Computed values

Crystal; Space group; Functional; Result
tetragonal CeBiNSe2; No. 129; r2SCAN+rVV10; ΔE(VB1–VB2) 0.00 eV
trigonal AcFePoO6; No. 163; r2SCAN+U; formation energy per atom -1.96 eV atom⁻¹
orthorhombic Co6ZnGa5; No. 65; r2SCAN; "Ga 4p orbital occupancy per atom 2.5; occupied Ga 4p band center relative to the Fermi level -4.54 eV"
LaSn2; Cmmm; r2SCAN; formation energy per atom -0.71 eV atom⁻¹
monoclinic C7H20Cl3CoN4O5; No. 7; r2SCAN+rVV10; calculated band gap 2.45 eV
Co3NiAs4; Pm; r2SCAN; "magnetization 0.21 T; spin polarization at the Fermi level 8 %"
SrCaAuGa; Amm2; r2SCAN; "ε_2 at 3 eV excluding the intraband (Drude) term 4.9; ε_2 at 5 eV excluding the intraband (Drude) term 5.1"
rhombohedral BaSr2Mg2Ga2; No. 166; r2SCAN; "ε′(633 nm) -3.9; ε_2 at 633 nm 16"